Calculated properties

Task: estimate the HSE06 with 10% exact exchange result for OsO2F (C2, monoclinic) (share: 10).
Answer: HSE06 band gap with 10% exact exchange 0.16 eV

Measurements on V2MnO4 (cubic spinel, Fd-3m) find a density of 4.76 g/cm³ (pycnometry).
Task: estimate the r2SCAN+U result for V2MnO4 (I41/a, tetragonal).
Answer: density 4.72 g/cm^3 and decomposition energy (negative if stable) -60 meV atom⁻¹

Task: estimate the hybrid DFT (HSE06) result for Ni2In-type SrF2 (P63/mmc).
Answer: calculated bandgap energy 8.29 eV

Q: What does DFT (r2SCAN) give for Au7Pd2P (Amm2, orthorhombic) (nonmagnetic calculation)?
A: The calculated bandgap energy is 0.00 eV.

Task: estimate the DFT-PBE result for WTa3B3C (Cmcm, orthorhombic).
Answer: atomic volume 11.1 Å³/atom

Task: estimate the DFT-PBE result for MgKP (P4/nmm, tetragonal).
Answer: calculated bandgap energy 1.68 eV

Q: What does hybrid DFT (HSE06) give for HfCdTl2Se4 (I-42m, tetragonal)?
A: The calculated smallest direct gap is 1.91 eV.

Task: estimate the DFT-PBE result for Mn2RbS4 (P2/m, monoclinic).
Answer: formation energy per atom -0.76 eV/atom

Q: What does DFT (r2SCAN) give for Th3Mn2Co2Si4 (Immm)?
A: The highest magnetic moment on any atom is 3.53 μ_B, the saturation magnetisation μ_0M_s is 0.00 T, the abs(P(EF)) is 0.0 % and the min(E_non-FM) − EFM is -129.3 meV per magnetic atom.

Q: What does DFT (r2SCAN) give for In2Sn7 (R-3m)?
A: The magnetization M is 0.00 μB/atom.

Q: What does DFT (r2SCAN) give for Ag2GeTe3 (Cc, monoclinic)?
A: The magnetization M is 0.00 μB/atom.

Task: estimate the r2SCAN+rVV10 result for AgTcCl6 (C2/c).
Answer: density 3.86 g/cm^3, decomposition energy (negative if stable) -4 meV atom⁻¹, atomization energy per atom 3.08 eV/atom and D(EF) 0.27 per eV per atom

Q: What does DFT-PBE give for CsNbCl6 (F-43m)?
A: The calculated smallest direct gap is 2.34 eV.

Task: estimate the DFT (r2SCAN) result for TlP6Cl (Cc).
Answer: magnetization M 0.00 μB/atom

Task: estimate the r2SCAN+rVV10 result for KCaInSb2 (I-4m2).
Answer: formation energy per atom -0.68 eV/atom

Task: estimate the r2SCAN+U+rVV10 result for Cr2MnI6 (Pnnm, orthorhombic).
Answer: density 5.03 g/cm^3 and decomposition energy (negative if stable) 48 meV atom⁻¹